DFT results

When the (100) surface of Mn2As (P4/nmm) (5.3 Å film) is calculated with PET-OMat-S (machine-learned potential), the surface formation energy is 1.3 J/m2. We ran DFT-PBE on the (11-20) facet of Al1 Hf1 (P-6m2) (film thickness 10.7 Å) and found that its surface formation energy is 1.4 J/m2. When the (11-20) surface of SnGe2Se2Te (P3m1) (8.3 Å film) is calculated with MACE-MPA-0 (machine-learned potential), the surface formation energy is 0.2 J/m2. When the (11-20) surface of GaAl2PAs2 (P3m1) (7.9 Å film) is calculated with DFT-PBEsol, the surface formation energy is 0.8 J/m2. We ran DFT-PBE on the (10-10) facet of N1 Ta1 (P63/mmc) (film thickness 7.5 Å) (remark: doubtful: it includes the strain energy of another functional's geometry) and found that its surface formation energy is 2.4 J/m2. We ran PET-OMAD-S (machine-learned potential) on the (010) facet of As1 P1 Sn1 Zn1 (Cc) (film thickness 8.2 Å) and found that its surface formation energy is 0.7 J/m2. When the (100) facet of Al4 Ba1 (I4/mmm) (film thickness 6.8 Å) is calculated with MACE-MPA-0 (machine-learned potential), the surface formation energy is 0.7 J/m2. We ran DFT-PBE on the (100) facet of As1 Cs2 P1 Zr1 (Immm) (film thickness 7.8 Å) and found that its surface formation energy is 0.2 J/m2. When the (100) surface of TiMoSi2 (Pmn21) (4.0 Å film) is calculated with DFT (r2SCAN) (remark: doubtful: it includes the strain energy of another functional's geometry), the surface formation energy is 2.0 J/m2. We ran rigid-ion Morse (force field) on the (010) facet of O4 Si1 Sn1 (Cmmm) (film thickness 12.9 Å) and found that its surface formation energy is 1.9 J/m2. We ran DFT-PBE on the (100) surface of Cd2ZnSe3 (I-4m2) (8.5 Å film) and found that its surface formation energy is 0.3 J/m2. When the (0001) surface of α-Ga2O3 (R-3c) (9.0 Å film) is calculated with AM05 (remark: doubtful: it includes the strain energy of another functional's geometry), the surface formation energy is 1.1 J/m2. We ran DFT-PBEsol on the (010) facet of Cd2 Se1 Te2 Zn1 (Imm2) (film thickness 6.5 Å) (remark: doubtful: it includes the strain energy of another functional's geometry) and found that its surface formation energy is 0.3 J/m2. When the (110) facet of L10 NiPt (P4/mmm) (film thickness 3.8 Å) is calculated with DFT-PBE, the surface formation energy is 2.0 J/m2. We ran PET-OMat-S (machine-learned potential) on the (110) facet of Cu1 Sn4 (Ccce) (film thickness 8.3 Å) and found that its surface formation energy is 0.4 J/m2. When the (100) facet of Al2 Ni1 Ta1 (I-4m2) (film thickness 7.5 Å) is calculated with EAM (force field), the surface formation energy is 1.3 J/m2. We ran PET-OMat-S (machine-learned potential) on the (111) facet of antifluorite K2Se (film thickness 8.6 Å) and found that its surface formation energy is 0.2 J/m2. When the (010) facet of Hf1 Si2 Ti1 (Pmc21) (film thickness 15.4 Å) is calculated with optB88-vdW (remark: doubtful: it includes the strain energy of another functional's geometry), the surface formation energy is 2.5 J/m2. We ran SevenNet-0 (machine-learned potential) on the (100) facet of Ag2 Si2 Sr1 (I4/mmm) (film thickness 8.8 Å) and found that its surface formation energy is 0.7 J/m2. We ran DFT (r2SCAN) on the (010) surface of Zr3Ti2VC6 (C2/m) (4.8 Å film) (remark: doubtful: it includes the strain energy of another functional's geometry) and found that its surface formation energy is 3.5 J/m2. When the (11-20) facet of Mg1 Te2 Zn1 (P3m1) (film thickness 6.6 Å) is calculated with DFT (r2SCAN), the surface formation energy is 0.3 J/m2. We ran DFT-PBE on the (111) surface of Mo (Im-3m) (4.5 Å film) (remark: doubtful: it includes the strain energy of another functional's geometry) and found that its surface formation energy is 3.0 J/m2. Measurements on Mo (Im-3m) find a mean surface energy of 2.6 J/m². When the (11-20) facet of Cd2 Hg2 Se1 Te3 (P3m1) (film thickness 11.3 Å) is calculated with AM05 (remark: doubtful: it includes the strain energy of another functional's geometry), the surface formation energy is 0.2 J/m2. When the (100) facet of orthorhombic MgSiN2 (film thickness 7.9 Å) is calculated with PET-OMAD-S (machine-learned potential), the surface formation energy is 1.9 J/m2.